Relaxed structures from a DFT study of these cases:
- the reaction Y(CF3COO)2* + CF3COOH(g) → Y(CF3COO)3* + H* (on O) at a top Y atom (originally bonded to 5 O) on bare bixbyite Y2O3(111)
- the reaction Y(CF3COO)3* + 3 H* (on O) → Y vacancy holding 3 H + Y(CF3COO)3(g) at a top Y atom (originally bonded to 5 O) on bare bixbyite Y2O3(111)
- the reaction Y* + 3 CF3COOH(g) → Y vacancy holding 3 H + Y(CF3COO)3(g) at a top Y atom (originally bonded to 5 O) on bare bixbyite Y2O3(111)
- the etch reaction 1/2 Y2O3(s) + 3 CF3COOH(g) → Y(CF3COO)3(g) + 1.5 H2O(g) of bulk Y2O3 (Ia-3)
- a top Y atom (originally bonded to 5 O) carrying 2 CF3COO (the surface has 2 H on its O atoms) on bare bixbyite Y2O3(111)
- a top Y atom (originally bonded to 5 O) carrying 3 CF3COO (the surface has 3 H on its O atoms) on bare bixbyite Y2O3(111)

They can include metastable forms and reference structures, such as a clean host or a free molecule. Learned potentials proposed many of the starting structures, and made any amorphous part.

A slab (C6F9H3O78Y48), relaxed in r2SCAN+rVV10 with the first 40 atoms held:
144
Lattice="14.9658 0 0 -7.4829 12.9608 0 0 0 27.5" pbc="T T F"
O -0.028 6.558 6
O -1.793 9.699 6
O 1.81 9.658 6
O 3.585 6.307 6.317
O -3.818 6.697 6.316
O 0.222 12.912 6.317
O 9.199 3.11 6.449
O 7.665 6.412 6.45
O 10.955 0.029 6.457
O 5.573 3.434 6.451
O 2.027 3.454 6.459
O 9.457 9.473 6.458
Y -0.003 8.639 6.75
Y 7.278 2.026 6.811
Y 9.565 5.29 6.811
Y 5.596 5.64 6.811
Y -1.866 5.791 6.893
Y 3.394 8.45 6.894
Y -1.538 11.675 6.894
Y 11.103 2.109 7.04
Y 3.754 2.286 7.041
Y 1.62 5.534 7.039
Y 7.582 8.562 7.041
Y -3.504 8.785 7.039
Y 1.873 11.597 7.039
Y 0.318 2.337 7.259
Y -5.621 11.512 7.259
Y 5.294 12.068 7.259
O 1.976 0.774 7.368
O 13.301 1.325 7.368
O 7.161 10.857 7.368
O 5.379 0.816 7.641
O 11.563 4.25 7.64
O 5.496 7.889 7.642
O -0.355 4.382 7.806
O 3.86 10.463 7.805
O -3.515 11.071 7.805
O -1.696 7.598 8.076
O 1.743 7.694 8.076
O -0.058 10.624 8.076
O 7.563 2.279 8.988
O 5.673 5.273 8.975
O 9.212 5.379 8.988
O 10.993 1.903 9.222
O 3.616 2.49 9.209
O 7.827 8.567 9.207
O -4.054 8.657 9.347
O 0.268 2.097 9.444
O 1.987 5.138 9.362
O -5.81 11.652 9.434
O 5.516 12.148 9.435
O 2.048 12.152 9.379
Y 2.143 0.882 9.806
Y 5.594 1.342 9.841
Y 11.016 4.168 9.807
Y 5.861 7.423 9.813
Y 7.178 10.657 9.801
Y 13.106 1.384 9.852
Y 0.003 4.325 10.005
Y 7.447 4.31 10.027
Y -3.746 10.793 10.008
Y 3.727 10.784 9.991
Y 3.936 4.483 10.235
Y 1.81 7.273 10.208
Y 9.39 7.289 10.242
Y -2.137 7.763 10.182
Y 0.297 10.945 10.217
Y 9.098 1.197 10.281
O -0.294 6.517 10.606
O 5.46 9.438 10.647
O 1.991 9.481 10.639
O -1.707 9.95 10.577
O 12.955 3.473 10.696
O -3.452 12.946 10.674
O 7.175 0.069 10.844
O 11.361 6.172 10.8
O 3.925 6.757 10.79
O 5.718 3.258 11.04
O 9.272 3.35 11.102
O 7.434 6.358 11.055
O 1.651 1.048 11.932
O 7.496 11.002 11.948
O 13.082 0.893 12.044
H 9.406 4.746 11.951
O 0.32 4.238 12.237
O -3.997 10.525 12.218
O 3.753 11.148 12.181
O 3.329 4.397 12.397
O 9.587 7.86 12.404
O 9.527 0.838 12.499
O 0.257 10.719 12.584
O 1.601 7.398 12.693
O -1.943 7.862 12.654
Y -0.314 6.305 12.784
Y -1.876 10.081 12.761
Y -1.573 3.112 12.937
O 9.456 5.113 12.864
Y 2.183 9.637 12.871
Y 5.616 9.881 12.867
Y -3.685 6.499 13.034
Y 3.774 6.555 12.968
Y -3.976 12.81 12.971
Y 7.37 0.003 13.112
Y 1.872 2.854 13.15
Y 9.013 9.93 13.133
Y 0.057 0.036 13.168
Y 11.436 0.057 13.224
Y 5.354 3.378 13.28
O 5.691 5.672 13.335
Y 7.663 6.604 13.281
O 7.205 2.166 13.389
Y 9.176 2.951 13.452
O 4.011 8.626 13.533
O -2.058 5.141 13.556
O -2.017 12.095 13.571
O 3.784 1.923 13.652
O 7.246 8.695 13.656
O 0.007 2.057 14.004
O 11.429 2.244 14.01
O -5.732 11.928 14.003
O 5.739 11.846 14.228
O 2.524 11.404 14.652
H 11.449 2.655 14.888
O 7.707 4.668 14.86
O 10.421 6.262 15.193
H 5.769 11.692 15.177
O 0.834 12.728 15.319
O 10.244 4.026 15.464
C 1.918 12.157 15.468
O 5.752 3.835 15.605
C 6.681 4.65 15.594
C 10.713 5.15 15.706
F 7.136 6.95 16.007
F 11.33 0.22 16.301
C 6.601 5.839 16.585
F -2.347 6.242 16.686
C 2.748 12.48 16.735
F 12.576 4.077 16.751
C 11.81 5.179 16.805
F 5.349 6.139 16.928
F 3.195 11.379 17.338
F 9.594 0.27 17.613
F 7.299 5.592 17.697
F 11.245 5.228 18.021

A slab (C6F9H3O78Y48), relaxed in r2SCAN+rVV10 with the first 40 atoms held:
144
Lattice="14.9658 0 0 -7.4829 12.9608 0 0 0 27.5" pbc="T T F"
O -0.028 6.558 6
O -1.793 9.699 6
O 1.81 9.658 6
O 3.585 6.307 6.317
O -3.818 6.697 6.316
O 0.222 12.912 6.317
O 9.199 3.11 6.449
O 7.665 6.412 6.45
O 10.955 0.029 6.457
O 5.573 3.434 6.451
O 2.027 3.454 6.459
O 9.457 9.473 6.458
Y -0.003 8.639 6.75
Y 7.278 2.026 6.811
Y 9.565 5.29 6.811
Y 5.596 5.64 6.811
Y -1.866 5.791 6.893
Y 3.394 8.45 6.894
Y -1.538 11.675 6.894
Y 11.103 2.109 7.04
Y 3.754 2.286 7.041
Y 1.62 5.534 7.039
Y 7.582 8.562 7.041
Y -3.504 8.785 7.039
Y 1.873 11.597 7.039
Y 0.318 2.337 7.259
Y -5.621 11.512 7.259
Y 5.294 12.068 7.259
O 1.976 0.774 7.368
O 13.301 1.325 7.368
O 7.161 10.857 7.368
O 5.379 0.816 7.641
O 11.563 4.25 7.64
O 5.496 7.889 7.642
O -0.355 4.382 7.806
O 3.86 10.463 7.805
O -3.515 11.071 7.805
O -1.696 7.598 8.076
O 1.743 7.694 8.076
O -0.058 10.624 8.076
O 7.552 2.286 8.983
O 5.675 5.27 8.975
O 9.213 5.382 8.982
O 10.997 1.893 9.218
O 3.61 2.495 9.209
O 7.834 8.578 9.197
O 0.271 2.098 9.442
O 1.984 5.131 9.373
O -4.049 8.661 9.353
O -5.808 11.665 9.437
O 2.04 12.146 9.363
O 5.521 12.151 9.43
Y 2.142 0.895 9.802
Y 5.593 1.344 9.836
Y 13.113 1.384 9.838
Y 11.001 4.166 9.805
Y 5.857 7.425 9.814
Y 7.181 10.653 9.778
Y 0.01 4.315 10.018
Y 7.45 4.316 10.038
Y -3.742 10.794 10.011
Y 3.725 10.793 9.993
Y 3.95 4.494 10.232
Y 1.811 7.277 10.212
Y 9.388 7.29 10.24
Y -2.151 7.749 10.194
Y 0.293 10.944 10.218
Y 9.089 1.183 10.258
O -0.302 6.5 10.616
O 5.476 9.449 10.643
O 1.993 9.487 10.637
O -1.709 9.938 10.582
O 4.009 0 10.69
O 12.943 3.477 10.697
O 7.15 0.067 10.835
O 11.338 6.159 10.83
O 3.915 6.762 10.774
O 5.722 3.243 11.041
O 7.45 6.388 11.017
O 9.286 3.344 11.074
O 7.537 11.003 11.934
O 13.216 0.876 12.017
O 1.625 1.128 11.958
H 9.281 4.778 11.978
O -3.988 10.539 12.224
O 3.777 11.164 12.17
O 0.308 4.189 12.283
O 9.498 0.734 12.435
O 3.324 4.396 12.389
O 9.58 7.868 12.411
O 0.259 10.72 12.582
O 1.606 7.398 12.688
O -1.97 7.855 12.676
Y -0.319 6.308 12.784
Y -1.864 10.077 12.767
Y -1.72 3.135 12.915
O 9.342 5.108 12.9
Y 2.199 9.662 12.865
Y 5.606 9.912 12.853
Y 3.781 6.558 12.981
Y -3.946 12.82 12.975
Y 7.381 0.028 13.113
Y 1.954 2.913 13.14
O 5.728 5.641 13.146
Y -3.727 6.462 13.079
Y -7.403 12.921 13.056
Y 11.466 0.139 13.22
Y 9.04 9.921 13.153
Y 5.434 3.388 13.288
Y 7.639 6.672 13.277
Y 9.357 2.878 13.388
O 7.276 2.206 13.457
O -2.055 5.163 13.542
O 4.033 8.63 13.496
O -2.013 12.1 13.575
O 3.815 1.942 13.661
O 11.428 2.264 13.725
O 7.244 8.753 13.676
O -5.722 11.95 13.994
O 0.006 2.058 14.24
O 5.789 11.896 14.21
O 2.578 11.393 14.645
H -0.155 1.995 15.186
O 10.212 6.254 15.165
H 5.802 11.697 15.151
O 0.824 12.639 15.3
O 9.669 4.075 15.418
C 1.946 12.146 15.44
O 5.738 4.143 15.517
O 7.183 5.878 15.479
F 3.839 6.134 15.524
C 6.096 5.316 15.714
C 9.828 5.238 15.812
F 11.356 0.295 16.171
C 4.981 6.205 16.345
F 5.285 7.485 16.437
C 2.789 12.573 16.668
C 9.593 5.482 17.324
F 3.262 11.523 17.341
F 9.638 0.413 17.501
F 4.586 5.762 17.532
F 9.229 6.74 17.589
F 8.674 4.663 17.834
F 10.757 5.251 17.975

A slab (C6F9H3O78Y48), relaxed in r2SCAN+rVV10 with the first 40 atoms held:
144
Lattice="14.9658 0 0 -7.4829 12.9608 0 0 0 27.5" pbc="T T F"
O -0.028 6.558 6
O -1.793 9.699 6
O 1.81 9.658 6
O 3.585 6.307 6.317
O -3.818 6.697 6.316
O 0.222 12.912 6.317
O 9.199 3.11 6.449
O 7.665 6.412 6.45
O 10.955 0.029 6.457
O 5.573 3.434 6.451
O 2.027 3.454 6.459
O 9.457 9.473 6.458
Y -0.003 8.639 6.75
Y 7.278 2.026 6.811
Y 9.565 5.29 6.811
Y 5.596 5.64 6.811
Y -1.866 5.791 6.893
Y 3.394 8.45 6.894
Y -1.538 11.675 6.894
Y 11.103 2.109 7.04
Y 3.754 2.286 7.041
Y 1.62 5.534 7.039
Y 7.582 8.562 7.041
Y -3.504 8.785 7.039
Y 1.873 11.597 7.039
Y 0.318 2.337 7.259
Y -5.621 11.512 7.259
Y 5.294 12.068 7.259
O 1.976 0.774 7.368
O 13.301 1.325 7.368
O 7.161 10.857 7.368
O 5.379 0.816 7.641
O 11.563 4.25 7.64
O 5.496 7.889 7.642
O -0.355 4.382 7.806
O 3.86 10.463 7.805
O -3.515 11.071 7.805
O -1.696 7.598 8.076
O 1.743 7.694 8.076
O -0.058 10.624 8.076
O 7.549 2.285 8.982
O 5.676 5.271 8.976
O 9.213 5.382 8.982
O 10.998 1.893 9.217
O 3.609 2.494 9.208
O 7.834 8.578 9.198
O 0.27 2.099 9.442
O 1.984 5.13 9.374
O -4.049 8.663 9.352
O -5.81 11.665 9.437
O 2.041 12.143 9.361
O 5.521 12.152 9.43
Y 2.14 0.896 9.804
Y 5.591 1.344 9.836
Y 13.114 1.385 9.839
Y 11.002 4.165 9.803
Y 5.861 7.423 9.819
Y 7.179 10.653 9.779
Y 0.009 4.317 10.019
Y 7.448 4.317 10.041
Y -3.743 10.796 10.011
Y 3.727 10.792 9.995
Y 3.95 4.494 10.232
Y 1.813 7.276 10.214
Y 9.385 7.29 10.238
Y -2.145 7.755 10.189
Y 0.295 10.944 10.218
Y 9.087 1.181 10.252
O -0.3 6.5 10.619
O 5.476 9.448 10.645
O 1.994 9.486 10.638
O -1.709 9.943 10.58
O 4.006 0.001 10.692
O 12.942 3.479 10.697
O 7.148 0.065 10.832
O 11.345 6.165 10.82
O 3.917 6.761 10.775
O 5.719 3.242 11.041
O 7.456 6.385 11.025
O 9.282 3.337 11.065
O 7.533 11.003 11.935
O 13.214 0.878 12.018
O 1.62 1.129 11.96
H 9.312 4.771 11.962
O -3.989 10.538 12.224
O 3.777 11.163 12.172
O 0.303 4.192 12.286
O 9.492 0.731 12.43
O 3.322 4.396 12.391
O 9.584 7.871 12.41
O 0.259 10.72 12.583
O 1.608 7.396 12.688
O -1.96 7.86 12.666
Y -0.315 6.307 12.789
Y -1.864 10.081 12.766
Y -1.727 3.14 12.917
O 9.373 5.102 12.884
Y 2.2 9.661 12.866
Y 5.609 9.906 12.856
Y 3.789 6.557 12.981
Y -3.951 12.821 12.976
Y 7.378 0.024 13.11
Y 1.949 2.914 13.144
O 5.736 5.639 13.14
Y -3.716 6.487 13.053
Y 9.036 9.921 13.149
Y -7.407 12.923 13.06
Y 11.464 0.142 13.218
Y 5.425 3.389 13.29
Y 7.658 6.651 13.305
Y 9.339 2.871 13.373
O 7.265 2.201 13.454
O 4.032 8.63 13.5
O -2.066 5.168 13.552
O -2.017 12.1 13.576
O 3.807 1.94 13.664
O 11.415 2.273 13.707
O 7.248 8.74 13.676
O -5.726 11.948 13.994
O -0.003 2.059 14.24
O 5.786 11.894 14.21
O 2.575 11.398 14.648
H -0.172 2.011 15.186
O 10.245 6.22 15.151
H 5.795 11.703 15.152
O 0.825 12.651 15.3
O 9.676 4.049 15.419
C 1.95 12.161 15.437
O 5.699 4.146 15.511
O 7.145 5.881 15.501
F 3.809 6.143 15.519
C 10.298 5.083 15.698
C 6.061 5.317 15.726
F 11.362 0.33 16.13
C 4.937 6.193 16.361
F 5.24 7.471 16.488
C 2.803 12.611 16.65
F 12.043 3.848 16.759
C 11.283 4.948 16.893
F -2.856 5.999 16.996
F 3.29 11.574 17.333
F 9.658 0.461 17.477
F 4.52 5.724 17.532
F 10.608 4.841 18.046

A slab (C6F9H3O78Y48), relaxed in r2SCAN+rVV10 with the first 40 atoms held:
144
Lattice="14.9658 0 0 -7.4829 12.9608 0 0 0 27.5" pbc="T T F"
O -0.028 6.558 6
O -1.793 9.699 6
O 1.81 9.658 6
O 3.585 6.307 6.317
O -3.818 6.697 6.316
O 0.222 12.912 6.317
O 9.199 3.11 6.449
O 7.665 6.412 6.45
O 10.955 0.029 6.457
O 5.573 3.434 6.451
O 2.027 3.454 6.459
O 9.457 9.473 6.458
Y -0.003 8.639 6.75
Y 7.278 2.026 6.811
Y 9.565 5.29 6.811
Y 5.596 5.64 6.811
Y -1.866 5.791 6.893
Y 3.394 8.45 6.894
Y -1.538 11.675 6.894
Y 11.103 2.109 7.04
Y 3.754 2.286 7.041
Y 1.62 5.534 7.039
Y 7.582 8.562 7.041
Y -3.504 8.785 7.039
Y 1.873 11.597 7.039
Y 0.318 2.337 7.259
Y -5.621 11.512 7.259
Y 5.294 12.068 7.259
O 1.976 0.774 7.368
O 13.301 1.325 7.368
O 7.161 10.857 7.368
O 5.379 0.816 7.641
O 11.563 4.25 7.64
O 5.496 7.889 7.642
O -0.355 4.382 7.806
O 3.86 10.463 7.805
O -3.515 11.071 7.805
O -1.696 7.598 8.076
O 1.743 7.694 8.076
O -0.058 10.624 8.076
O 7.525 2.319 8.966
O 5.651 5.277 8.975
O 9.205 5.394 8.96
O 11.011 1.916 9.204
O 3.606 2.484 9.213
O 7.821 8.581 9.201
O 2.039 12.134 9.313
O 0.263 2.092 9.446
O 1.993 5.114 9.378
O -4.041 8.674 9.352
O -5.812 11.655 9.445
O 5.516 12.155 9.447
Y 2.134 0.885 9.812
Y 5.591 1.331 9.829
Y 11.038 4.204 9.774
Y 5.846 7.438 9.816
Y 7.175 10.65 9.796
Y 13.106 1.39 9.859
Y 0.004 4.301 10.031
Y 7.427 4.341 10.009
Y -3.734 10.794 10.021
Y 3.725 10.827 10.028
Y 9.104 1.188 10.177
Y 3.949 4.47 10.243
Y 1.828 7.233 10.209
Y 9.392 7.287 10.203
Y -2.127 7.769 10.2
Y 0.312 10.953 10.212
O -0.288 6.486 10.61
O 2.005 9.455 10.615
O -1.685 9.968 10.594
O 12.936 3.482 10.714
O 5.451 9.455 10.663
O -3.483 12.957 10.696
O 7.146 0.066 10.816
O 11.369 6.176 10.76
O 3.944 6.732 10.825
O 5.736 3.226 11.042
O 9.287 3.397 10.99
O 7.427 6.377 11.012
H 9.352 4.014 11.809
O 1.603 1.1 11.966
O 7.514 10.977 11.959
O 9.571 0.511 12.12
O 13.166 0.907 12.05
O 0.285 4.159 12.294
O 9.583 7.834 12.343
O -3.958 10.526 12.25
O 3.731 11.08 12.284
O 3.339 4.364 12.402
O -1.946 7.855 12.635
O 0.333 10.696 12.627
O 1.638 7.314 12.673
Y -0.335 6.288 12.785
Y 2.194 9.526 12.803
Y -1.821 10.095 12.78
Y -1.792 3.126 12.95
Y 5.604 9.868 12.9
O 9.426 4.979 12.987
Y 11.202 6.398 13.007
Y 3.845 6.491 13.019
Y -3.918 12.793 12.981
Y 7.573 0.062 13.054
Y 1.941 2.885 13.139
Y -7.429 12.895 13.078
Y 11.347 0.194 13.192
Y 7.744 6.545 13.231
Y 9.046 9.872 13.152
Y 5.486 3.286 13.272
O 5.781 5.544 13.274
O 7.439 2.227 13.519
O -1.906 12.164 13.515
O -2.062 5.161 13.567
O 4.031 8.568 13.57
O 7.27 8.659 13.635
O 3.815 1.913 13.651
O 11.28 2.323 13.804
O -5.729 11.921 13.985
O -0.024 2.045 14.249
O 5.725 11.892 14.227
Y 9.301 3.208 14.252
O 1.947 12.732 14.803
O 10.326 6.799 15.144
H -0.163 1.985 15.199
H 5.761 11.73 15.175
O 7.619 4.972 15.267
O 5.724 3.79 15.584
C 6.416 4.818 15.616
F 4.411 6.153 15.757
C 9.505 0.416 15.902
O 10.31 4.66 15.863
F 6.308 7.204 15.928
C 10.421 5.883 16.011
O 9.242 1.598 16.104
C 5.7 6.056 16.222
F 3.9 12.273 16.793
C 2.593 12.536 17.07
F 1.966 11.356 17.176
C 10.77 6.403 17.427
F -2.944 6.916 17.411
F 5.614 5.948 17.549
F 9.936 7.385 17.796
F 10.022 0.192 18.237
F 10.731 5.451 18.354

A slab (C6F9H3O78Y48), relaxed in r2SCAN+rVV10 with the first 40 atoms held:
144
Lattice="14.9658 0 0 -7.4829 12.9608 0 0 0 27.5" pbc="T T F"
O -0.028 6.558 6
O -1.793 9.699 6
O 1.81 9.658 6
O 3.585 6.307 6.317
O -3.818 6.697 6.316
O 0.222 12.912 6.317
O 9.199 3.11 6.449
O 7.665 6.412 6.45
O 10.955 0.029 6.457
O 5.573 3.434 6.451
O 2.027 3.454 6.459
O 9.457 9.473 6.458
Y -0.003 8.639 6.75
Y 7.278 2.026 6.811
Y 9.565 5.29 6.811
Y 5.596 5.64 6.811
Y -1.866 5.791 6.893
Y 3.394 8.45 6.894
Y -1.538 11.675 6.894
Y 11.103 2.109 7.04
Y 3.754 2.286 7.041
Y 1.62 5.534 7.039
Y 7.582 8.562 7.041
Y -3.504 8.785 7.039
Y 1.873 11.597 7.039
Y 0.318 2.337 7.259
Y -5.621 11.512 7.259
Y 5.294 12.068 7.259
O 1.976 0.774 7.368
O 13.301 1.325 7.368
O 7.161 10.857 7.368
O 5.379 0.816 7.641
O 11.563 4.25 7.64
O 5.496 7.889 7.642
O -0.355 4.382 7.806
O 3.86 10.463 7.805
O -3.515 11.071 7.805
O -1.696 7.598 8.076
O 1.743 7.694 8.076
O -0.058 10.624 8.076
O 7.574 2.285 9.004
O 5.681 5.257 8.988
O 9.211 5.374 8.995
O 10.977 1.935 9.229
O 3.642 2.49 9.215
O 7.815 8.564 9.211
O -4.058 8.644 9.346
O 0.27 2.095 9.44
O 2.016 5.116 9.352
O -5.81 11.668 9.423
O 2.027 12.132 9.368
O 5.509 12.152 9.45
Y 2.136 0.876 9.82
Y 5.586 1.317 9.823
Y 11.016 4.208 9.845
Y 5.848 7.445 9.82
Y 13.104 1.395 9.851
Y 7.197 10.657 9.863
Y 0.014 4.311 9.987
Y 7.468 4.344 10.045
Y -3.751 10.793 9.997
Y 3.731 10.777 10.009
Y 9.117 1.155 10.218
Y 3.943 4.481 10.238
Y 1.819 7.255 10.192
Y 9.377 7.288 10.245
Y -2.126 7.763 10.179
Y 0.252 10.892 10.223
O -0.269 6.484 10.557
O 1.966 9.46 10.631
O -1.746 9.946 10.603
O 4.039 0 10.664
O -2.01 3.507 10.674
O 5.452 9.452 10.673
O 3.923 6.742 10.791
O 7.186 0.049 10.873
O 11.333 6.203 10.888
O 5.756 3.208 11.112
O 7.411 6.352 11.063
O 9.279 3.434 11.222
O 1.654 1.029 11.944
O 13.071 0.975 12.016
O 7.593 10.924 11.985
H 6.877 2.393 12.155
O 0.302 4.211 12.228
O -4.05 10.579 12.154
O 3.644 11.133 12.204
O 9.565 0.827 12.395
O 3.306 4.373 12.407
O 9.479 7.719 12.404
O -1.827 7.832 12.496
O 0.196 10.632 12.608
Y -0.296 6.278 12.739
O 1.612 7.367 12.664
Y 2.16 9.596 12.846
Y -1.586 3.127 12.922
Y -2.044 10.022 12.871
Y 3.749 6.578 12.987
Y 5.649 9.955 12.96
Y -3.994 12.824 12.971
O 7.127 2.201 13.094
Y -3.601 6.738 13.108
Y -0.033 12.769 13.09
Y 1.798 2.811 13.164
Y 9.289 2.758 13.276
Y 5.165 3.454 13.341
O 5.679 5.643 13.281
Y 7.589 6.717 13.296
Y 9.161 9.867 13.304
Y 7.5 12.898 13.256
Y 4.085 12.956 13.256
O -2.102 5.195 13.543
O 3.993 8.631 13.54
O -1.993 12.113 13.573
O 3.715 1.93 13.749
O 7.262 8.716 13.768
O -0.051 2.051 14.015
O 11.408 2.282 14.048
O 9.53 5.265 13.999
O -5.677 11.925 14.049
O 5.728 11.858 14.028
O -3.688 8.847 14.318
O 2.025 11.849 14.643
H 11.489 2.531 14.976
O 8.463 0.799 15.122
C 9.552 4.861 15.23
H -3.62 8.868 15.276
C 1.79 12.847 15.377
O 5.971 3.927 15.485
F 3.815 5.65 15.477
O 9.426 3.694 15.574
O 7.235 5.792 15.564
C 6.18 5.139 15.686
F 9.445 7.143 15.962
F 11.444 0.197 16.188
C 4.954 5.925 16.245
F 11.31 6.072 16.157
F 5.104 7.235 16.224
C 9.955 5.938 16.259
C 10.165 0.022 16.633
F 9.849 1.064 17.384
F 2.658 11.881 17.377
F 4.653 5.537 17.481
F 9.653 5.621 17.497

A slab (C6F9H3O78Y48), relaxed in r2SCAN+rVV10 with the first 40 atoms held:
144
Lattice="14.9658 0 0 -7.4829 12.9608 0 0 0 27.5" pbc="T T F"
O -0.028 6.558 6
O -1.793 9.699 6
O 1.81 9.658 6
O 3.585 6.307 6.317
O -3.818 6.697 6.316
O 0.222 12.912 6.317
O 9.199 3.11 6.449
O 7.665 6.412 6.45
O 10.955 0.029 6.457
O 5.573 3.434 6.451
O 2.027 3.454 6.459
O 9.457 9.473 6.458
Y -0.003 8.639 6.75
Y 7.278 2.026 6.811
Y 9.565 5.29 6.811
Y 5.596 5.64 6.811
Y -1.866 5.791 6.893
Y 3.394 8.45 6.894
Y -1.538 11.675 6.894
Y 11.103 2.109 7.04
Y 3.754 2.286 7.041
Y 1.62 5.534 7.039
Y 7.582 8.562 7.041
Y -3.504 8.785 7.039
Y 1.873 11.597 7.039
Y 0.318 2.337 7.259
Y -5.621 11.512 7.259
Y 5.294 12.068 7.259
O 1.976 0.774 7.368
O 13.301 1.325 7.368
O 7.161 10.857 7.368
O 5.379 0.816 7.641
O 11.563 4.25 7.64
O 5.496 7.889 7.642
O -0.355 4.382 7.806
O 3.86 10.463 7.805
O -3.515 11.071 7.805
O -1.696 7.598 8.076
O 1.743 7.694 8.076
O -0.058 10.624 8.076
O 7.574 2.285 9.01
O 5.684 5.264 8.983
O 9.211 5.38 9.008
O 10.968 1.94 9.241
O 3.641 2.486 9.212
O 7.82 8.556 9.22
O 2.021 5.121 9.345
O 0.274 2.098 9.438
O -4.07 8.631 9.355
O -5.812 11.669 9.421
O 2.034 12.132 9.37
O 5.512 12.155 9.448
Y 2.136 0.875 9.821
Y 5.585 1.307 9.812
Y 13.107 1.403 9.845
Y 5.855 7.452 9.814
Y 11.003 4.2 9.871
Y 7.198 10.66 9.866
Y 0.016 4.316 9.985
Y 7.472 4.339 10.046
Y -3.751 10.789 9.99
Y 3.732 10.78 10.008
Y 9.11 1.151 10.247
Y 3.947 4.48 10.223
Y 1.828 7.255 10.189
Y -2.127 7.752 10.181
Y 0.255 10.872 10.213
Y 9.38 7.277 10.275
O -0.255 6.492 10.553
O 1.985 9.452 10.628
O -1.755 9.935 10.585
O -2.006 3.517 10.675
O 5.457 9.454 10.677
O -3.442 12.959 10.661
O 7.181 0.01 10.838
O 3.943 6.742 10.796
O 11.336 6.198 10.905
O 5.741 3.237 11.088
O 7.378 6.344 11.1
O 9.237 3.447 11.278
O 1.677 1.04 11.948
O 13.108 0.977 12
H 6.825 2.244 12.025
O 7.594 10.935 11.988
O -4.066 10.584 12.134
O 0.335 4.217 12.214
O 3.644 11.14 12.201
O 9.537 0.823 12.417
O 3.354 4.388 12.409
O 9.48 7.665 12.46
O -1.805 7.832 12.497
O 0.188 10.585 12.581
Y -0.27 6.284 12.738
O 1.639 7.367 12.675
Y 2.167 9.6 12.848
Y -1.57 3.143 12.923
Y -2.052 10.016 12.853
O 7.047 2.027 12.955
Y 3.772 6.596 12.971
Y 5.647 9.981 12.964
Y -3.975 12.831 12.97
Y -3.567 6.741 13.144
Y -0.023 12.719 13.071
Y 11.568 0.032 13.216
Y 1.83 2.824 13.156
Y 5.235 3.453 13.312
Y 7.58 6.731 13.315
Y 9.17 9.884 13.306
Y 7.506 12.916 13.255
Y 9.162 2.759 13.37
O 5.645 5.662 13.511
O -2.031 5.21 13.581
O 4.005 8.645 13.553
O -1.993 12.086 13.578
O 3.762 1.951 13.744
O 7.261 8.725 13.763
O -0.023 2.069 14.01
O 11.408 2.281 13.955
O -5.667 11.935 14.048
O 5.721 11.888 14.025
O 9.929 5.089 14.122
O -3.69 8.925 14.288
O 1.948 11.806 14.624
O 7.247 3.846 14.769
H 11.474 2.478 14.897
O 8.453 0.788 15.114
H -3.594 8.954 15.244
C 10.102 4.633 15.306
C 1.746 12.803 15.366
C 7.033 4.849 15.505
O 7.692 5.896 15.583
O 9.788 3.506 15.68
F -3.788 6.708 15.804
F 4.841 3.94 15.865
F 11.362 0.31 16.179
C 10.819 5.511 16.352
C 5.812 4.721 16.451
C 2.64 12.903 16.623
F 5.251 5.888 16.734
F 11.933 4.914 16.769
F 2.763 11.734 17.243
F 10.051 5.764 17.4
F 9.71 0.854 17.487
F 6.155 4.118 17.588
